First-principles data

Ir–ring bond cleavage in adsorbed Ir(cyclo[C(CHCH3)CHCHCHCH]) on Ir(111), giving Ir* and cyclo[C(CHCH3)CHCHCHCH]* was studied in harmonic transition-state theory on RPBE//rev-vdW-DF2, where its log10 kf(200 °C) in s⁻¹ equals -5.0, its log10 kf(300 °C) in s⁻¹ equals -2.0, its log10 kf(400 °C) in s⁻¹ equals 0.2 and its log10 of the reverse rate coefficient in s⁻¹ per surface site at 300 °C, for unit coverages of the reacting species equals 3.0.
the gas-phase dissociative ionization e⁻ + SiMe(OMe)2 → SiMe(OMe) + OCH3⁺ (rearranged) + 2 e⁻ was studied in ωB97M-V//ωB97X-D3(BJ) (remark: not checked against measurements), where its thermochemical threshold at 0 K equals 10.30 eV.
Within vdW-DF2, HfCl4 adsorbed on the W(110)(2×1)-O surface with O in threefold hollows at 1/2 ML (coverage 0.88 per nm², reacted: split into HfCl3 (on O and W) and Cl (on W), 1 Hf-Cl bond opened) (remark: not checked against measurements; other products may be lower) is found to have a reactive adsorption energy E_ads vs. gas-phase adsorbate (more negative = stronger binding) of -1.27 eV.
Within harmonic transition-state theory on RPBE//rev-vdW-DF2, the reaction Ru(dmpd)2* → Ru(CH3C(CH2)CHC(CH2)CH2)(dmpd)* + H* on Ru(10-15) (dmpd: 2,4-dimethylpentadienyl) is found to have a log10 kf(200 °C) in s⁻¹ of 7.1, a log10 kf(300 °C) in s⁻¹ of 8.1, a log10 kf(400 °C) in s⁻¹ of 8.8, a log10 of the reverse rate coefficient in s⁻¹ per surface site at 300 °C, for unit coverages of the reacting species of -6.4 and a log10 γ at 300 °C, γ = reaction probability per gas-surface collision of 0.0.